First-principles data

DFT-r2SCAN gives an O atom (bonded to 1 In, 1 Ga and 2 Zn at 1.85 to 2.28 Å) in low-density amorphous InGaZnO4 (5.53 g/cm³) (defect-free, quenched sample 1) (remark: such values missed their lab check; a learned potential made the glass) a ¹⁷O quadrupolar coupling constant C_Q of 2.95 MHz and a ηQ of 0.81.